AsCl3 [R-3], at 8 GPa by HSE06+D3 (remark: without LO-TO splitting) -> ω_max(Γ) 400 cm⁻¹
orthorhombic In4N2AsSb [Pmm2, #25] by r2SCAN meta-GGA (remark: without LO-TO splitting) -> ω_max(Γ) 431 cm⁻¹
hexagonal HfScAl [P6_3/mmc, #194] by HSE06 hybrid DFT (remark: without LO-TO splitting) -> ω_max(Γ) 287 cm⁻¹
TiNi4Al3 [I4/mmm] by MACE-MPA-0 (machine-learned potential) (remark: without LO-TO splitting) -> ω_max(Γ) 331 cm⁻¹
Cd6Be2Se5Te3 [P3m1] by PET-OMAD-S (machine-learned potential) (remark: without LO-TO splitting) -> ω_max(Γ) 517 cm⁻¹
monoclinic InSc3O6 [Cm, #8] by DFT (PBEsol) (remark: without LO-TO splitting) -> ω_max(Γ) 658 cm⁻¹
CsK5Sb2 [P3m1] by PET-OMAD-S (machine-learned potential) (remark: without LO-TO splitting) -> ω_max(Γ) 126 cm⁻¹
Rb2SrSn2Se4 [C2/m] by MACE-MPA-0 (machine-learned potential) (remark: without LO-TO splitting) -> ω_max(Γ) 194 cm⁻¹
tetragonal Ba4ZnO5 [I4, #79] by MACE-MPA-0 (machine-learned potential) (remark: without LO-TO splitting) -> ω_max(Γ) 436 cm⁻¹
trigonal CsCdBiBr6 [P-31c, #163] by PET-MAD-S 1.6 (machine-learned potential) (remark: without LO-TO splitting) -> ω_max(Γ) 174 cm⁻¹
monoclinic MoCr3B4 [Pm, #6] by PET-OMat-S (machine-learned potential) (remark: without LO-TO splitting) -> ω_max(Γ) 793 cm⁻¹
orthorhombic TiZrCr [Imma, #74] by MACE-MPA-0 (machine-learned potential) (remark: without LO-TO splitting) -> ω_max(Γ) 212 cm⁻¹
orthorhombic W5Mn [Cmmm, #65] by SevenNet-l3i5 (machine-learned potential) (remark: without LO-TO splitting) -> ω_max(Γ) 199 cm⁻¹
trigonal FrCu3S2 [P-3m1, #164] by DFT (PBEsol) (remark: without LO-TO splitting) -> ω_max(Γ) 436 cm⁻¹
rhombohedral CoNiAl5 [R3m, #160] by PET-OMat-S (machine-learned potential) (remark: without LO-TO splitting) -> ω_max(Γ) 367 cm⁻¹
MgZnGa [P63/mmc] by HSEsol (remark: without LO-TO splitting) -> ω_max(Γ) 274 cm⁻¹
monoclinic C8H7NO2 [P2_1, #4] by r2SCAN+D3(BJ) (remark: without LO-TO splitting) -> ω_max(Γ) 3381 cm⁻¹
tetragonal Ga4AlAs5 [I-4, #82], (001) in-plane biaxial strain of +1% by DFT (PBEsol) (remark: without LO-TO splitting) -> ω_max(Γ) 341 cm⁻¹
hexagonal Ba2TlPCl2 [P-6m2, #187], uniaxial strain ∥ [1-100]: -2.25%, transverse dimensions constant by DFT (PBEsol) (remark: without LO-TO splitting) -> ω_max(Γ) 255 cm⁻¹
cubic Li4HF3 [Pm-3m, #221] by WC (remark: without LO-TO splitting) -> ω_max(Γ) 933 cm⁻¹
cubic LuWF6 [Fm-3m, #225] by DFT (PBEsol) (remark: without LO-TO splitting) -> ω_max(Γ) 631 cm⁻¹
tetragonal K2CuAuI6 [I4/mmm, #139] by DFT (PBEsol) (remark: without LO-TO splitting) -> ω_max(Γ) 251 cm⁻¹
tetragonal Sr6CSCl6 [P4/mmm, #123] by SevenNet-0 (machine-learned potential) (remark: without LO-TO splitting) -> ω_max(Γ) 420 cm⁻¹
rhombohedral LiNdSe2 [R-3m, #166] by r2SCAN meta-GGA (remark: without LO-TO splitting) -> ω_max(Γ) 238 cm⁻¹
MnAgGa2Te4 [I-42m] by r2SCAN meta-GGA (remark: without LO-TO splitting) -> ω_max(Γ) 188 cm⁻¹
YPt2B2 [Fddd] by MACE-MPA-0 (machine-learned potential) (remark: doubtful: it relaxed to a cell whose proportions differ from the given one's by over 8%; without LO-TO splitting) -> ω_max(Γ) 649 cm⁻¹
tetragonal NaAuF4 [P4/mmm, #123] by DFT-LDA (remark: without LO-TO splitting) -> ω_max(Γ) 573 cm⁻¹
tetragonal Mg2PdH4 [I4/mmm, #139] by PET-MAD-S 1.6 (machine-learned potential) (remark: without LO-TO splitting) -> ω_max(Γ) 2076 cm⁻¹
CoCu2In4 [R-3m] by SevenNet-0 (machine-learned potential) (remark: without LO-TO splitting) -> ω_max(Γ) 235 cm⁻¹
trigonal ZrSnS2Se2 [P-3m1, #164] by PET-OMat-S+D3(BJ) (machine-learned potential) (remark: without LO-TO splitting) -> ω_max(Γ) 332 cm⁻¹
Co8Cu [I4/mmm] by DFT (PBEsol) (remark: without LO-TO splitting) -> ω_max(Γ) 278 cm⁻¹
tetragonal TiV2Cu [P4mm, #99] by PET-OMat-S (machine-learned potential) (remark: without LO-TO splitting) -> ω_max(Γ) 263 cm⁻¹